Calculated properties

According to LAK, Bi at the Si position in fluorite-type NiSi2 (12.5% Bi) has an average DOS within approximately ±0.4 eV of the Fermi level of 0.340 states/eV per atom.
According to rev-vdW-DF2, HfZrBr3Cl3 (P31m) (remark: doubtful) has an average DOS within approximately ±0.4 eV of the Fermi level of 0.284 states/eV per atom.
At the revPBE level, intermetallic FePt2Ni (R3m) shows an average DOS within approximately ±0.4 eV of the Fermi level of 1.008 states/eV per atom, a spin polarization near EF of -42.26 % and a max. atomic spin moment ms of 2.963 μB.
According to DFT-PBEsol, Bi at the Pb position in intermetallic MgAu2PbSn2 (R3m) (1 in 4) has an average DOS within approximately ±0.4 eV of the Fermi level of 0.380 states/eV per atom.
According to DFT-PBE, hafnium aluminum germanide (Hf4AlGe) (I422) has an average DOS within approximately ±0.4 eV of the Fermi level of 0.669 states/eV per atom.
According to DFT (LDA), Ga at the Fe position in iron cobalt silicide (FeCoSi4) (R-3m) (1 in 4) has an average DOS within approximately ±0.4 eV of the Fermi level of 0.432 states/eV per atom.
At the DFT-PBE level, neutral interstitial O in intermetallic PdZnAl6 (Pmmm) (32-atom cell) shows an average DOS within approximately ±0.4 eV of the Fermi level of 0.342 states/eV per atom.
According to r2SCAN+rVV10, Mo at the Ti position in TiHfCN (I-4m2) (1 in 8) has an average DOS within approximately ±0.4 eV of the Fermi level of 0.263 states/eV per atom.
According to DFT (LDA), delta′-Ti2N has an average DOS within approximately ±0.4 eV of the Fermi level of 0.480 states/eV per atom.
According to DFT (r2SCAN), O at the C position in lithium carbide (LiC6) (Cmmm) (1 in 24) has an average DOS within approximately ±0.4 eV of the Fermi level of 0.101 states/eV per atom.
At the r2SCAN+SOC level, Th4As3PTe4 (I-42m) shows an average DOS within approximately ±0.4 eV of the Fermi level of 0.245 states/eV per atom.
According to DFT-PBEsol, a neutral Si monovacancy (site 5 of 6) in GeC3Si6 (Cm) (30-atom cell) has an average DOS within approximately ±0.4 eV of the Fermi level of 0.146 states/eV per atom.
At the DFT-PBE level, substitutional Cr in body-centered cubic Mo (1 in 32) shows an average DOS within approximately ±0.4 eV of the Fermi level of 0.672 states/eV per atom.
According to rev-vdW-DF2, thorium nickel germanide (ThNi2Ge2) (I4/mmm) (under +0.75% of biaxial strain in the (001) plane (on the ordered crystal's own axes)) has an average DOS within approximately ±0.4 eV of the Fermi level of 0.647 states/eV per atom.
At the DFT (r2SCAN) level, intermetallic Sc4CuAgAl2 (P4/mmm) shows an average DOS within approximately ±0.4 eV of the Fermi level of 0.666 states/eV per atom.
At the DFT-PBEsol level, Ba at the La position (next to 16 Al) in intermetallic La2CuAl7 (P4mm) (25% Ba) shows an average DOS within approximately ±0.4 eV of the Fermi level of 0.323 states/eV per atom.
According to rSCAN, NbWTi2O8 (Cm) has an average DOS within approximately ±0.4 eV of the Fermi level of 0.152 states/eV per atom.
At the DFT (LDA) level, a neutral C-on-Si antisite (site 3 of 4) in TaSi4C5 (P3m1) (40-atom cell) shows an average DOS within approximately ±0.4 eV of the Fermi level of 0.188 states/eV per atom.
At the DFT-PBE level, TaWS2Se2 (P3m1) (remark: doubtful) shows an average DOS within approximately ±0.4 eV of the Fermi level of 0.354 states/eV per atom.
At the AM05 level, Al2InB3Sb6 (Cm) shows an average DOS within approximately ±0.4 eV of the Fermi level of 0.112 states/eV per atom.
At the DFT (r2SCAN) level, Nb2Cd3Sb2P2 (Cmm2) shows an average DOS within approximately ±0.4 eV of the Fermi level of 0.601 states/eV per atom.
According to DFT-PBE, tungsten molybdenum silicide (W3MoSi8) (Cmmm) has an average DOS within approximately ±0.4 eV of the Fermi level of 0.135 states/eV per atom.
According to DFT-PBEsol, cobalt nickel silicide (CoNi3Si4) (Pm) has an average DOS within approximately ±0.4 eV of the Fermi level of 0.292 states/eV per atom.
At the DFT-PBE level, Ta (Im-3m) shows an average DOS within approximately ±0.4 eV of the Fermi level of 1.308 states/eV per atom, an isotropically averaged Drude plasma energy of 8.723 eV and a directionally averaged resistivity–mean free path product of 4.288 10⁻¹⁶ Ω m². Measurements on Ta (Im-3m) find a plasma energy of 6.2 eV.
At the DFT (LDA) level, a neutral La monovacancy in lanthanum nickel silicide (LaNiSi) (I41md) (30-atom cell) (remark: doubtful: the average over energy may be far from the value at the Fermi level itself, and can even change the other way) shows an average DOS within approximately ±0.4 eV of the Fermi level of 0.775 states/eV per atom.
According to r2SCAN+D3(BJ), In4Al2N5P (Cm) has an average DOS within approximately ±0.4 eV of the Fermi level of 0.054 states/eV per atom.
According to DFT-PBEsol, WMoN2 (Pmm2) has an average DOS within approximately ±0.4 eV of the Fermi level of 0.520 states/eV per atom.
According to DFT (LDA), Y2PS (P4/mmm) (remark: doubtful) has an average DOS within approximately ±0.4 eV of the Fermi level of 0.293 states/eV per atom and an YS–YP mixing energy (Fm-3m endmembers as reference) of -54.82 meV atom⁻¹.
According to vdW-DF-cx, VMo3Te5S3 (Pm) has an average DOS within approximately ±0.4 eV of the Fermi level of 0.460 states/eV per atom.
At the DFT (r2SCAN) level, intermetallic MgCd3Cu8 (P-4m2) shows an average DOS within approximately ±0.4 eV of the Fermi level of 0.350 states/eV per atom and a MgCu2–CdCu2 mixing energy (Fd-3m endmembers as reference) of -9.662 meV atom⁻¹.
According to DFT (LDA), Ga at the Si position (site 2 of 2) in WSiC2 (P3m1) (1 in 8) has an average DOS within approximately ±0.4 eV of the Fermi level of 0.350 states/eV per atom.
According to DFT (r2SCAN), TaMoN2 (P3) has an average DOS within approximately ±0.4 eV of the Fermi level of 0.498 states/eV per atom.